Task: estimate the HSE06 with spin–orbit coupling result for the interface of In0.375Al0.625As0.625P0.375 with In0.3125Al0.1875Ga0.5P grown on GaAs(001).
Answer: CBO (In0.3125Al0.1875Ga0.5P relative to In0.375Al0.625As0.625P0.375) 0.129 eV

Task: estimate the r²SCAN+rVV10 shifted to the HSE06 gap result for orthorhombic Cs2AgI5 [Fmmm].
Answer: α at 589 nm (direct transitions only) 36 per μm

Task: estimate the r2SCAN meta-GGA result for LaYCo8B2 [P6/mmm].
Answer: ωp 3.04 eV, root-mean-square Fermi velocity 3.08 ×10⁵ m/s, ρλ 19.4 ×10⁻¹⁶ Ω m², ħω_p,min 2.52 eV, maximum Drude plasma frequency 3.86 eV and figure of merit ρλ along the optimal transport axis 15.7 ×10⁻¹⁶ Ω m²

Task: estimate the r2SCAN meta-GGA result for CrPd6Au [P4/mmm].
Answer: Au-site Vzz 2.34 ×10²¹ V/m² and electric field gradient asymmetry η at the gold nucleus 0.00

Q: What does r2SCAN meta-GGA give for In3MoO7 [P21]?
A: The Curie–Weiss temperature is 41 K.

Q: What does r2SCAN meta-GGA give for monoclinic Cu2ZnSiSe2S2 [C2]?
A: The RMS atomic displacement (Si, a axis, 298 K) is 0.083 Å, the RMS atomic displacement (Si, b axis, 298 K) is 0.084 Å, the r.m.s. amplitude of thermal vibration of Si along the c-axis at T = 298 K is 0.084 Å, the RMS atomic displacement (Se, a axis, 298 K) is 0.092 Å, the RMS atomic displacement (Se, b axis, 298 K) is 0.091 Å and the r.m.s. amplitude of thermal vibration of Se along the c-axis at T = 298 K is 0.091 Å.

Q: What does GW (G0W0@r²SCAN) give for rhombohedral MgTiN2 [R-3m]?
A: The calculated direct band gap is 2.31 eV.

Q: What does GW (G0W0@r²SCAN) give for trigonal LuCuS2 [P3m1]?
A: The calculated bandgap energy is 2.6 eV.

Task: estimate the r2SCAN meta-GGA result for monoclinic TiPt [P2_1/m].
Answer: Pt-site Vzz 2.78 ×10²¹ V/m² and electric field gradient asymmetry η at the platinum nucleus 0.29

Q: What does r2SCAN meta-GGA give for the 197Au Mössbauer spectrum of Ag2AuSn2 [P-1]?
A: The QS(Au) is 1.43 mm/s, the Au-site Vzz is 12.4 ×10²¹ V/m² and the electric field gradient asymmetry η at the gold nucleus is 0.73.

Q: What does r2SCAN meta-GGA give for the Mn 2p core level of hexagonal MnInO3 [P6_3/mmc] (reference: ferromagnetic MnP, in space group 62)?
A: The binding energy with respect to the top of the valence band is 639.45 eV, the ΔBE is 0.75 eV and the core-hole screening contribution to the binding energy shift is 0.69 eV.

Task: estimate the r2SCAN meta-GGA result for monoclinic Rb2IrCl2F4 [C2/m].
Answer: Ir-site Vzz -41.5 ×10²¹ V/m² and electric field gradient asymmetry η at the iridium nucleus 0.11

Q: What does r2SCAN meta-GGA give for orthorhombic La3Pt2Cu2Si4 [Immm]?
A: The Pt-site Vzz is -7.44 ×10²¹ V/m² and the electric field gradient asymmetry η at the platinum nucleus is 0.02.

Task: estimate the r2SCAN meta-GGA result for cubic Mg3Ir3Si8 [F-43m].
Answer: Ir-site Vzz 5.69 ×10²¹ V/m², electric field gradient asymmetry η at the iridium nucleus 0.79, absolute value of the nuclear quadrupole coupling constant of iridium 112 MHz and position of the highest-frequency peak in the iridium NQR spectrum 61.7 MHz

Task: estimate the r2SCAN meta-GGA result for RbOsV2O8 [P-1].
Answer: atomic volume 17 Å^3/atom

Task: estimate the HSE06 with spin–orbit coupling result for valence-band holes in rhombohedral Ca2YBiO6 [R3] (remark: The holes are so heavy that they may hop rather than move in bands, which the calculation assumes).
Answer: maximum S²σ/τ at 300 K 23 ×10¹⁰ W/(m K² s), maximum S²σ/τ at 600 K 23 ×10¹⁰ W/(m K² s) and maximum S²σ/τ at 900 K 24 ×10¹⁰ W/(m K² s)

Q: What does r2SCAN meta-GGA give for monoclinic ordered Cd0.5Zn0.5S [Cm]?
A: The RMS atomic displacement (S, a axis, 298 K) is 0.104 Å, the RMS atomic displacement (S, b axis, 298 K) is 0.105 Å and the r.m.s. amplitude of thermal vibration of S along the c-axis at T = 298 K is 0.104 Å.

Q: What does r2SCAN meta-GGA give for calcite CaCO3 [R-3c] (temperature: 300 K)?
A: The lattice thermal conductivity (κl) along [100] is 3.7 W/(m·K), the b-axis lattice thermal conductivity is 3.7 W/(m·K) and the lattice thermal conductivity along the c axis is 4.0 W/(m·K).
In experiments on it, the thermal conductivity is 4.6 W/(m K) (calcite, single crystal, in the basal plane, 273 K) and the thermal conductivity is 5.52 W/(m K) (along c, 273 K).

Q: What does r2SCAN meta-GGA give for Rb2KHg3F12 [P-1]?
A: The effective mass of electrons in the [01−1] direction is 2.2 mₑ.

Task: estimate the r2SCAN meta-GGA result for monoclinic Na4Pu3TiS8 [C2/m].
Answer: ΔHf -1.8 eV atom⁻¹

Q: What does r²SCAN with spin–orbit coupling give for trigonal Rb3KMn2Cl8 [P-3m1]?
A: The Mn orbital magnetic moment (spin quantization axis along c) is 0.004 μB and the m_orb(Mn) for M ∥ a is 0.005 μB.

Task: estimate the r2SCAN meta-GGA result for Y2PtCu3Ge4 [P-4m2].
Answer: Pt-site Vzz -6.37 ×10²¹ V/m² and electric field gradient asymmetry η at the platinum nucleus 0.00

Q: What does r2SCAN meta-GGA give for tetragonal Mn3As [I4/mmm]?
A: The As-site Vzz is 7.29 ×10²¹ V/m², the electric field gradient asymmetry η at the arsenic nucleus is 0.00, the absolute value of the nuclear quadrupole coupling constant of arsenic is 54.8 MHz and the position of the highest-frequency peak in the arsenic NQR spectrum is 27.4 MHz.

Task: estimate the r²SCAN with HSE06 band edges result for niobium replacing hafnium in cotunnite HfO2 (remark: further charges may be stable).
Answer: (+/0) donor level above the valence band 3.83 eV, (+/0) donor level below the conduction band 1.15 eV and (0/-) acceptor level below the conduction band 0.75 eV

Task: estimate the r²SCAN+rVV10 result for rhombohedral Ba3S2 [R-3m].
Answer: net magnetic moment μ 0.0 Bohr magnetons per atom

Q: What does r2SCAN meta-GGA give for hexagonal Ti6IrAs2 [P-62m]?
A: The Ir-site Vzz is 44.6 ×10²¹ V/m², the electric field gradient asymmetry η at the iridium nucleus is 0.01, the absolute value of the nuclear quadrupole coupling constant of iridium is 879 MHz and the position of the highest-frequency peak in the iridium NQR spectrum is 440 MHz.

Q: What does r²SCAN with hybrid band edges give for the GaN/a-Al0.8Nd0.2O1.5 interface (remark: a learned potential made the glass; 4f levels left out; this method missed its lab check)?
A: The valence band offset (barrier for holes) is 1.303 eV.

Task: estimate the r²SCAN with HSE06 band edges result for cobalt replacing tantalum in M-type TbTaO4 (remark: 4f levels left out).
Answer: (2+/0) transition level above the valence band 1.08 eV and (2+/0) transition level below the conduction band 4.62 eV

Task: estimate the r²SCAN+U result for triclinic CaZnFe(AsO4)2(O2) [P-1].
Answer: separation of the two highest valence bands in the VBM spin channel 0.19 eV

Task: estimate the r2SCAN meta-GGA result for tetragonal MnPt5Si [P4/mmm].
Answer: real relative permittivity (n² − k²) at 633 nm -0.25

Q: What does r²SCAN+U give for triclinic CaY3Ti4O12 [P1]?
A: The ΔHf is -3.6 eV atom⁻¹.

Q: What does r²SCAN+rVV10 give for the 197Au Mössbauer effect in trigonal Cs4Au6Se5 [P31m]?
A: The QS(Au) is -5.13 mm/s, the Au-site Vzz is -48.2 ×10²¹ V/m² and the electric field gradient asymmetry η at the gold nucleus is 0.12.